First-principles data

Within r2SCAN+rVV10, Au3 La1 O6 (space group R-3m, #166) is found to have a magnetic moment of 0.00 μ_B/atom.
Au1 Ba1 Bi1 (space group F-43m, #216) was studied in DFT (r2SCAN), where its magnetic moment equals 0.00 μ_B/atom.
Au2 Li2 Na1 (space group P4/mbm, #127) was studied in DFT (LDA), where its magnetic moment equals 0.00 μ_B/atom.
F6 Pb1 Sn1 Sr1 (space group P4/nmm, #129) was studied in r2SCAN+rVV10, where its magnetic moment equals 0.00 μ_B/atom.
Within r2SCAN+rVV10, cesium tetrabromopalladate(II) (space group I4/mmm, #139) is found to have a magnetic moment of 0.00 μ_B/atom.
Within r2SCAN+rVV10, RbKCuP (space group Pbcm) is found to have a magnetic moment of 0.00 μ_B/atom.
Hf8 Ni9 Sn8 (space group P-4m2, #115) was studied in DFT (r2SCAN), where its magnetic moment equals 0.00 μ_B/atom.
lithium indium oxide (space group I41/amd, #141) was studied in r2SCAN+rVV10, where its magnetic moment equals 0.00 μ_B/atom.
F4 O2 Rb1 Tl3 (space group Pmc21, #26) was studied in r2SCAN+rVV10, where its magnetic moment equals 0.00 μ_B/atom.
LaPd2Zn2 (space group I4/mmm) was studied in DFT (r2SCAN), where its magnetic moment equals 0.00 μ_B/atom.
Cl1 O3 Pb1 V1 (space group Pnma, #62) was studied in r2SCAN+rVV10, where its magnetic moment equals 0.00 μ_B/atom.
Within hybrid DFT (HSE06), ZnBeTe2 (space group Pmn21) is found to have a magnetic moment of 0.00 μ_B/atom.